| Crystal | Theory | Remark | Result |
|---|---|---|---|
| the gas-phase dissociative ionization e⁻ + Al(iBu)3 → Al(iBu)2⁺ + iBu + 2 e⁻ | r2SCAN-D4//ωB97X-D3(BJ) | not checked against measurements | thermodynamic threshold (T = 0 K) 8.73 eV |
| one Rh atom on a free-standing octahedral (1T) SnS<sub>2</sub> monolayer missing one S atom from its upper face | r2SCAN+rVV10 | this method missed its lab check | E<sub>bind</sub> at the most favourable binding site, free-atom reference, positive when bound 6.08 eV; saddle-point energy for permeation relative to the free atom -3.81 eV; energy at the most stable site relative to bulk Rh -0.29 eV; saddle-point energy for Rh permeation through the sheet, relative to bulk Rh 1.97 eV; ΔE at the most stable site, relative to an adatom on the defect-free sheet -1.44 eV; transition-state energy for passing through the sheet, relative to an adatom on the pristine sheet 0.82 eV |